At the DFT-r2SCAN level, Y<sub>Ba</sub> (10-fold site) in Ba<sub>3</sub>AlO<sub>5</sub> [I4/mcm, no. 140] (1 in every 24 substituted) shows a N(E) within ~0.4 eV of E<sub>F</sub> of 0.780 states/eV per atom. According to HISS, Ba<sub>4</sub>PdZn<sub>3</sub> [Pmm2, no. 25] has a N(E) within ~0.4 eV of E<sub>F</sub> of 0.698 states/eV per atom. At the DFT-HSE06 level, Fe<sub>Mo</sub> in A15 Mo<sub>3</sub>Pt (1 in every 24 substituted) shows a N(E) within ~0.4 eV of E<sub>F</sub> of 0.742 states/eV per atom, a spin polarisation near the Fermi level of -2.27 %, a net spin magnetisation per cell of 1.818 μ_B and a maximum atom-resolved spin moment of 3.382 μ_B. According to r²SCAN+rVV10, neutral V<sub>Ru</sub> (site 2 of 2) in Ti<sub>5</sub>Ru<sub>4</sub>Ga [P4/mmm, no. 123] (supercell size: 40 atoms) has a N(E) within ~0.4 eV of E<sub>F</sub> of 0.448 states/eV per atom. At the DFT-HSE06 level, N<sub>C</sub> in Ti<sub>3</sub>AlC [Cmcm, no. 63] (1 in every 6 substituted) shows a N(E) within ~0.4 eV of E<sub>F</sub> of 0.471 states/eV per atom. According to OFR2, CaIrO<sub>3</sub> [P6<sub>3</sub>22, no. 182] has a N(E) within ~0.4 eV of E<sub>F</sub> of 0.468 states/eV per atom. At the r²SCAN+D3(BJ) level, VSnS<sub>4</sub> [P2/c, no. 13] shows a N(E) within ~0.4 eV of E<sub>F</sub> of 0.288 states/eV per atom and a maximum atom-resolved spin moment of 1.180 μ_B. At the DFT-r2SCAN level, Fe<sub>6</sub>AlSi [P4/mmm, no. 123] shows a N(E) within ~0.4 eV of E<sub>F</sub> of 0.452 states/eV per atom, a spin polarisation near the Fermi level of -14.57 % and a maximum atom-resolved spin moment of 2.618 μ_B. At the WC level, Zr<sub>5</sub>TaN<sub>6</sub> [Pm, no. 6] shows a N(E) within ~0.4 eV of E<sub>F</sub> of 0.318 states/eV per atom. At the r²SCAN+SOC level, Lu<sub>W</sub> in WAlO<sub>4</sub> [Cmmm, no. 65] (doped with 12.5% lutetium) shows a N(E) within ~0.4 eV of E<sub>F</sub> of 0.056 states/eV per atom. At the HISS level, Au<sub>Hg</sub> in YHg<sub>3</sub> [P6<sub>3</sub>/mmc, no. 194] (1 in every 18 substituted) shows a N(E) within ~0.4 eV of E<sub>F</sub> of 0.403 states/eV per atom. At the DFT (LDA) level, neutral V<sub>Be</sub> (12-fold site) in Be<sub>17</sub>Zr<sub>2</sub> [R-3m, no. 166] (supercell size: 38 atoms) shows a N(E) within ~0.4 eV of E<sub>F</sub> of 0.197 states/eV per atom. According to HSE12, Br substituting for Se (4-fold site) in Ti3Se4 [P63/m] (1 in 16) has a N(E) within ~0.4 eV of E<sub>F</sub> of 0.299 states/eV per atom. At the DFT (LDA) level, Ti<sub>Sn</sub> in NiAs-type SnCu [P6<sub>3</sub>/mmc, no. 194] (1 in every 16 substituted) shows a N(E) within ~0.4 eV of E<sub>F</sub> of 0.441 states/eV per atom, a spin polarisation near the Fermi level of 2.01 %, a net spin magnetisation per cell of 0.315 μ_B and a maximum atom-resolved spin moment of 0.195 μ_B. At the DFT (LDA) level, ordered Ta<sub>0.5</sub>Nb<sub>0.5</sub>Sn<sub>2</sub> [I4/mcm, no. 140] shows a N(E) within ~0.4 eV of E<sub>F</sub> of 0.599 states/eV per atom. At the DFT-PBEsol level, Mn<sub>Co</sub> (site 2 of 9) in Ir<sub>5</sub>Co<sub>9</sub> [P3m1, no. 156] (doped with 11.1% manganese) shows a N(E) within ~0.4 eV of E<sub>F</sub> of 1.108 states/eV per atom, a spin polarisation near the Fermi level of -14.74 %, a net spin magnetisation per cell of 13.16 μ_B and a maximum atom-resolved spin moment of 1.718 μ_B. At the DFT-HSE06 level, neutral V<sub>Sr</sub> in SrCo<sub>2</sub>Ga<sub>3</sub> [Cmcm, no. 63] (supercell size: 24 atoms) shows a N(E) within ~0.4 eV of E<sub>F</sub> of 0.435 states/eV per atom. At the HISS level, Li<sub>Ga</sub> (9-fold site) in LaPt<sub>6</sub>Ga<sub>4</sub> [P-6m2, no. 187] (1 in every 12 substituted) shows a N(E) within ~0.4 eV of E<sub>F</sub> of 0.311 states/eV per atom. At the DFT-PBEsol level, Ta [Im-3m] shows a N(E) within ~0.4 eV of E<sub>F</sub> of 1.275 states/eV per atom. At the DFT-r2SCAN level, neutral V<sub>Y</sub> in Y<sub>2</sub>Pd<sub>6</sub>B [P4/mmm, no. 123] (supercell size: 36 atoms) shows a N(E) within ~0.4 eV of E<sub>F</sub> of 0.280 states/eV per atom. At the HISS level, neutral V<sub>Sc</sub> in Sc<sub>6</sub>BiO<sub>12</sub> [R-3, no. 148] (supercell size: 38 atoms) (remark: doubtful: the cells may differ in a second way, such as a distortion that only some of them made, so their differences needn't come from the stated change) shows a N(E) within ~0.4 eV of E<sub>F</sub> of 0.249 states/eV per atom. At the HISS level, TaNb<sub>2</sub>N<sub>3</sub> [Imm2, no. 44] shows a N(E) within ~0.4 eV of E<sub>F</sub> of 0.028 states/eV per atom. At the AM05+SOC level, Fe<sub>2</sub>Al<sub>3</sub>Si [Fd-3m, no. 227] shows a N(E) within ~0.4 eV of E<sub>F</sub> of 0.597 states/eV per atom. At the r²SCAN+rVV10 level, MgCrO3 [R-3] shows a N(E) within ~0.4 eV of E<sub>F</sub> of 0.453 states/eV per atom, a spin polarisation near the Fermi level of 100 % and a maximum atom-resolved spin moment of 1.884 μ_B.